Calculated properties

breaking of the In-As bond in a cluster model of InAs, In(OH)₂(H₂O)-AsH₂, on reaction with HBr in the aqueous phase, microsolvated by 3 additional H2O, c(preassociated etchant) = 1 mol/L, entering ligand first adds to the metal center; ωB97M-V/SMD//B3LYP-D4 (remark: this method missed its lab check; includes the metal's uptake of water; the metal may hold too few waters); Gibbs energy of the reactant complex relative to the separated reactants (25 °C) -57.1 kJ/mol; Gibbs energy of the first transition state relative to the separated reactants (In-Br forms, 25 °C) -37.8 kJ/mol; Gibbs energy of the first intermediate relative to the separated reactants (with the bond whole and a new group other than water on the metal, 25 °C) -74.5 kJ/mol; Gibbs energy of the second transition state relative to the separated reactants (3 H transfers, 25 °C) 28.3 kJ/mol; Gibbs energy of the second intermediate relative to the separated reactants (with the bond whole and a new group other than water on the metal, 25 °C) -20.1 kJ/mol; Gibbs energy of the third transition state relative to the separated reactants (In-As breaks, 25 °C) -8.8 kJ/mol
4H-silicon carbide, O-for-C substitution (O_C), 4H, hexagonal C site, charge state +1, 1 unpaired electron, defect concentration 1×10²⁰ cm⁻³, free-carrier scattering neglected; HSE06 (partly with r²SCAN force constants) + T-matrix and Boltzmann transport (remark: the same calculation in r2SCAN missed its lab check on dopants that give free carriers; the defect's scattering is probably a little low; leaves out scattering by the defect's spin or reorientation; from a small supercell, whose images affect the defect strongly); mean phonon-defect scattering rate from the force-constant change alone (2 THz) 0.34 ns⁻¹; mean phonon-defect scattering rate from the force-constant change alone (3 THz) 2.0 ns⁻¹; mean phonon-defect scattering rate from the force-constant change alone (4 THz) 8.4 ns⁻¹; mean phonon-defect scattering rate from the force-constant change alone (6 THz) 120 ns⁻¹; mean phonon-defect scattering rate from the force-constant change alone (8 THz) 130 ns⁻¹; mean phonon-defect scattering rate from the force-constant change alone (12 THz) 91 ns⁻¹
Si₃H₈* → SiH₃SiHSiH₃* + H* step on the Si-terminated PtSi(011) slab (axes b < a < c); rev-vdW-DF2 (remark: not checked against measurements); reaction energy (each species adsorbed separately) -1.47 eV
product complex of the gas-phase reaction Si(OCH3)3(CH2CH2CH3) + SiF(OH)(OSiH3)2 → Si(OCH3)2(CH2CH2CH3)(OSiF(OSiH3)2) + CH3OH, singlet; second reactant: a molecular model of a silanol beside a fluoride; surface modeled: silica; ωB97M-V//ωB97X-D3(BJ) (remark: not checked against measurements); enthalpy at 298 K relative to the separated reactants -75.3 kJ/mol
CH₃NH* → CH₂NH* + H* on the Al-terminated θ-CuAl₂(001) surface; harmonic transition-state theory on r²SCAN+rVV10//rev-vdW-DF2 (remark: the same calculation in rev-vdW-DF2 missed its lab check on barriers; the barrier may be too low, as DFT didn't follow the whole path); log10 of the forward rate constant in s⁻¹ (200 °C) -3.7; log10 of the forward rate constant in s⁻¹ (300 °C) -0.8; log10 of the forward rate constant in s⁻¹ (400 °C) 1.3; log10 of the backward rate constant in s⁻¹ (300 °C, per site at unit coverages) -0.2
CF₂ on the fully Si–CH₃ terminated Si(111) surface, coverage 0.87 per nm², reacted: C2H3F2 (with CH3 from the surface, on Si); HSE06-D3//r²SCAN+rVV10 (remark: not checked against measurements; other products may be lower); reactive adsorption energy from the gas (negative if exothermic) -2.10 eV
the reaction Ir(C2H4)2(acac)* + O* → Ir(CH3C(O)CC(CH3)O)(C2H4)2* + OH* on Ir(211), acac: acetylacetonate; rev-vdW-DF2 (remark: this method missed its lab check); activation barrier from the separately adsorbed reactants 1.64 eV
amorphous InGaZnO₄ quenched at 3 K/ps, O atom (bonded to 2 In; to 3 In without the defect; 2.92 Å from the defect) at an O vacancy (charge 0; the missing O was bonded to 1 In, 1 Ga and 1 Zn; nearest metals Ga at 1.5 Å, Zn at 1.8 Å, In at 1.8 Å, In at 3.4 Å and Zn at 3.4 Å); r²SCAN (remark: such values missed their lab check; a learned potential made the glass); quadrupole coupling C_Q of ¹⁷O 3.76 MHz; field-gradient asymmetry η 0.34
non-crystalline In-Zn oxide of metal composition In:Zn = 1:5, O atom (bonded to 2 In and 1 Zn; 2.86 Å from the defect) at an O vacancy holding two H (charge 0; as two H on metals; the missing O was bonded to 3 In; nearest metals In at 2.0 Å, In at 2.3 Å, In at 2.8 Å, Zn at 3.5 Å and Zn at 3.6 Å); HSE06 on r²SCAN geometries (remark: such values missed their lab check; a learned potential made the glass); quadrupole coupling C_Q of ¹⁷O 5.61 MHz
orthorhombic antipolar HfO₂ (space group No. 61, Pbca) containing germanium on 25% of its cation sites, fully relaxed, single Hf₂₄Ge₈O₆₄ SQS; r²SCAN (remark: not checked against measurements); shortest edge of the pseudocubic cell 5.005 Å; middle edge of the pseudocubic cell 5.046 Å; longest edge of the pseudocubic cell 5.123 Å
two-atom system of uncharged H and Pt in free space, most stable electronic state found within the spin-unrestricted approach; scalar-relativistic r²SCAN; net number of unpaired spins (1.3 Å apart) 1
aqueous half-reaction [MoOF4(H2O)] + e⁻ ⇌ [MoOF4(H2O)]⁻; PBE0-D3(BJ)/SMD//B3LYP-D4 with 12 explicit outer waters (remark: the method's mean absolute error on like measurements is 0.19 V); standard reduction potential vs SHE 1.20 V